Calculated properties

Calculations on MgAg2SiSe4 (space group I-42m, #121) (+3% uniaxial strain along [001]) with TM yield an atomic volume of 24.8 Å³ per atom.